Computed values

gaseous Fe(PF3), name: (trifluorophosphine)iron; B2GP-PLYP-D3(BJ)//ωB97X-D3(BJ) (remark: the triplet is spin-contaminated, so the true gap may differ much; a ground state's spin is unsure); triplet energy relative to the quintet (without ZPE): 0.15 eV
gaseous WCl2, name: tungsten dichloride; ωB97M-V//ωB97X-D3(BJ) (remark: a ground state's spin is unsure); triplet energy relative to the quintet (without ZPE): 0.04 eV
gaseous CrO(OH)⁻, quintet, anion of: hydroxooxochromium; PBE0-D3(BJ)//ωB97X-D3(BJ); triplet energy relative to the quintet (without ZPE): 0.48 eV
gaseous NiO(OH)⁺, quintet, cation of: hydroxooxonickel; PBE0-D3(BJ)//ωB97X-D3(BJ) (remark: the triplet is spin-contaminated, so the true gap may differ much; a ground state's spin is unsure); triplet energy relative to the quintet (without ZPE): 0.04 eV
gaseous Ru(NH2)⁺, quintet, cation of: amidoruthenium; r2SCAN-D4//ωB97X-D3(BJ); triplet energy relative to the quintet (without ZPE): 0.37 eV
gaseous CoF(NH2)⁺, quintet, cation of: amidofluorocobalt; B2GP-PLYP-D3(BJ)//ωB97X-D3(BJ) (remark: the triplet is spin-contaminated, so the true gap may differ much; a ground state's spin is unsure); triplet energy relative to the quintet (without ZPE): -0.04 eV
gaseous WBr2, name: tungsten dibromide; r2SCAN-D4//ωB97X-D3(BJ); triplet energy relative to the quintet (without ZPE): 0.72 eV
gaseous ReO⁻, quintet, anion of: rhenium monoxide; ωB97M-V//ωB97X-D3(BJ) (remark: the triplet is spin-contaminated, so the true gap may differ much); triplet energy relative to the quintet (without ZPE): 0.54 eV
gaseous RuFCl2⁻, quintet, anion of: dichlorofluororuthenium; B2GP-PLYP-D3(BJ)//ωB97X-D3(BJ); triplet energy relative to the quintet (without ZPE): 0.55 eV
gaseous Ru(NH3), name: ammineruthenium; PBE0-D3(BJ)//ωB97X-D3(BJ) (remark: the triplet is spin-contaminated, so the true gap may differ much; a ground state's spin is unsure); triplet energy relative to the quintet (without ZPE): 0.08 eV
gaseous CoBr3, name: cobalt tribromide; r2SCAN-D4//ωB97X-D3(BJ) (remark: the triplet is spin-contaminated, so the true gap may differ much); triplet energy relative to the quintet (without ZPE): 0.98 eV
gaseous CoS⁺, quintet, cation of: cobalt monosulfide; B2GP-PLYP-D3(BJ)//ωB97X-D3(BJ) (remark: the triplet is spin-contaminated, so the true gap may differ much); triplet energy relative to the quintet (without ZPE): 0.86 eV